First-principles data

| compound | system | functional | remark | C_Q(¹⁷O) [MHz] | η_Q |
|---|---|---|---|---|---|
| amorphous InGaZnO4 quenched at 270 K/ps | O atom (bonded to 1 In and 2 Ga; 3.90 Å from the defect) at interstitial H (charge +1; as a hydroxyl; nearest metals Ga at 2.5 Å, Zn at 2.5 Å, Ga at 2.7 Å, Ga at 3.4 Å and In at 3.4 Å) | r²SCAN | such values missed their lab check; a learned potential made the glass; the sign means little, as η is near 1 | 4.59 | 0.95 |